DFT results

With DFT (PBEsol), we obtain for Ag at the Ti position in Ti<sub>2</sub>Pd<sub>3</sub> (C2/m, No. 12) (sublattice concentration 1/12) a lattice constant a of 4.646 Å, a b of 14.18 Å, a lattice parameter c of 4.579 Å, a mean distance between the dopant and its 12 nearest neighbours of 2.849 Å and a volume change per atom of 0.084 %.
With HISS+SOC, we obtain for the (100) facet of KLi<sub>2</sub>Sb (Pmmn, No. 59) (film 14.2 angstroms in thickness) a theoretical VBM–CBM gap of 1.72 eV.
Calculations on Sn at the Al position (next to 2 Al, 4 B and 8 Fe) in Fe<sub>4</sub>Al<sub>3</sub>B<sub>2</sub> (P4/mmm, No. 123) (sublattice concentration 1/12) with r²SCAN+rVV10 yield a substitutional energy of 3.48 eV.
With HSE12, we obtain for Cl at the F position in RbBaRhF<sub>6</sub> (F-43m, No. 216) (with 4.17% chlorine) a theoretical largest gap near E<sub>F</sub> of 5.029 eV and a theoretical energy gap between occupied and unoccupied states of 5.029 eV.
With DFT (PBEsol), we obtain for the (001) facet of BaAg<sub>2</sub>AlSe<sub>4</sub> (I222, No. 23) (film 12.0 angstroms in thickness) a work function of 5.59 eV.
With DFT (r2SCAN), we obtain for the (10-10) facet of BaCu<sub>2</sub>Al (P6<sub>3</sub>/mmc, No. 194) (film 11.1 angstroms in thickness) a surface energy γ of 1.09 J/m².
Calculations on LiMgLa<sub>2</sub>Au<sub>4</sub>Zn<sub>4</sub> (C2/m, No. 12) with r²SCAN+SOC (remark: doubtful: it includes the strain energy of another functional's geometry) yield a formation energy per atom of -0.62 eV atom⁻¹.
With DFT (r2SCAN), we obtain for the (110) facet of InAlP<sub>2</sub> (I-42d, No. 122) (film 4.0 angstroms in thickness) an ionization potential of 6.00 eV.
Calculations on the (11-20) facet of SrCoNi<sub>2</sub> (R-3m, No. 166) (film 6.0 angstroms in thickness) with DFT (LDA) yield an electronic density of states near the Fermi level (within about 0.2 eV) of 1.418 states/eV per atom, a spin polarization near E<sub>F</sub> of -60.76 % and a largest local magnetic moment (spin contribution) of 1.668 Bohr magnetons.
With rev-vdW-DF2, we obtain for Mg<sub>2</sub>Ir<sub>5</sub>B<sub>2</sub>As (P4/mbm, No. 127) an electronic density of states near the Fermi level (within about 0.4 eV) of 0.278 states/eV per atom.
With DFT (PBEsol), we obtain for a neutral As vacancy (site 2 of 2) in Ga4NAs3 (Amm2) (32-atom cell, from the pure elements) an energy of formation of 1.33 eV.
With DFT (PBEsol), we obtain for N at the O position in CaWO<sub>4</sub> (calcium tungstate) (I4<sub>1</sub>/amd, No. 141) (sublattice concentration 1/24) (remark: doubtful: differences from other cells or methods may come from unequal k-meshes, smearings or other settings) a largest local magnetic moment (spin contribution) of 0.559 Bohr magnetons.